OFR2 run on ZrTaC2 (zirconium tantalum carbide) (P-3m1) finished: mean atomic volume = 11.9 A^3/atom
BEEF-vdW run on Ti-Ag compound TiAg2 (P6/mmm) finished: second-order elastic constant C13 = 38.43 GPa, second-order elastic constant C33 = 217.6 GPa, second-order elastic constant C44 = 16.51 GPa, νH = 0.350, longitudinal acoustic velocity (polycrystalline average) = 4.127 km/s, transverse sound velocity vt of the polycrystalline aggregate = 1.983 km/s
SevenNet-l3i5 (machine-learned potential) run on YNi2In4 (I4/mmm) finished: second-order elastic constant C11 = 73.97 GPa, second-order elastic constant C12 = 97.11 GPa, second-order elastic constant C13 = 57.04 GPa, second-order elastic constant C33 = 159.1 GPa, second-order elastic constant C44 = 14.75 GPa
SG4 run on Mg2CdZnO4 (magnesium cadmium zinc oxide) (Pmmm) finished: me* = 0.19 m₀
PBEsol run on RbOsF6 (rubidium osmium fluoride) (R-3m) finished: net magnetic moment μ = 0.38 μ_B/atom
DD-PBE0 run on BaScAgTeSe2 (Cmc21) finished: theoretical Eg = 1.56 eV
HSE06 run on Ag-Ga compound Ag3Ga (Pm-3m), -0.8% biaxial strain in the (111) plane finished: theoretical Eg = 0.00 eV
r2SCAN run on MgZnAl (F-43m) finished: electrical resistivity at 300 K = 5.8 uOhm cm
r2SCAN run on Pt-Ag compound Pt2Ag3 (Immm) finished: mean atomic volume = 16.3 A^3/atom
WC run on Ti3N (P6322) finished: mean atomic volume = 13.6 A^3/atom
PET-OMat-S (machine-learned potential) run on B7NAs6 (R3) finished: bulk modulus = 147 GPa
PET-OMat-S (machine-learned potential) run on Fe2In3 (P-3m1) finished: second-order elastic constant C44 = 32.20 GPa, νH = 0.371, longitudinal acoustic velocity (polycrystalline average) = 3.490 km/s, transverse sound velocity vt of the polycrystalline aggregate = 1.581 km/s, Debye temperature from elastic constants = 197.4 K
PBEsol run on Ga4CdP4Se (R3m), -0.5% uniaxial strain along [0001] finished: mean atomic volume = 21.4 A^3/atom
LDA run on Co2Si3 (cobalt silicide) (P-3m1) finished: density of states N(E) averaged over approximately EF ± 0.2 eV = 0.306 states/eV per atom
HISS run on Bi2CdZn3P2N8 (P1) (remark: doubtful) finished: direction-averaged hole mass mh (harmonic mean) = 0.521 m₀
HSE06 run on CdTi2C (cadmium titanium carbide) (Cm) finished: mean atomic volume = 14.9 A^3/atom
SevenNet-0 (machine-learned potential) run on InAl3S4Se2 (Cm) (remark: without LO-TO splitting) finished: highest optical phonon frequency at Γ = 426 cm⁻¹
PBEsol run on Cd7Se2Te5 (C2/m) finished: volumetric mass density = 7.312 g/cm^3, average nearest-neighbor distance = 2.867 angstrom, lattice parameter a = 13.94 angstrom, b = 4.131 angstrom, unit-cell parameter c = 12.54 angstrom, lattice angle β of the conventional cell = 95.46 degrees
HSE06 run on Mo-Ru compound MoRu5 (P-62m) finished: formation energy = -0.04 eV/atom
PBEsol run on InGa3Al2N6 (indium gallium aluminum nitride) (C222) finished: direction-averaged hole mass mh (harmonic mean) = 0.426 m₀, Hill-averaged shear modulus GH = 95.65 GPa, Hill Young's modulus EH = 244.2 GPa, νH = 0.277, theoretical Vickers hardness (Hv, empirical model) = 14.44 GPa
r2SCAN run on Cu2Sc2SeSTe2 (C2), on the lattice of Cu2Ga2SeSTe2 finished: average nearest-neighbor distance = 2.356 angstrom, average Sc-site bond length (4 nearest neighbors) = 2.595 angstrom
r2SCAN run on Si5Sn (I-4m2) finished: me* = 0.28 m₀
r2SCAN run on BaCuGa (P-6m2) finished: formation energy = -0.22 eV/atom
r2SCAN run on TaTiRh4Al6 (I4/mmm) finished: formation energy = -0.90 eV/atom